Computed values

Q: What does DFT-r2SCAN give for TaGeW$_{2}$Si$_{2}$ in Amm2, no. 38?
A: The enthalpy of formation is 0.18 eV per atom.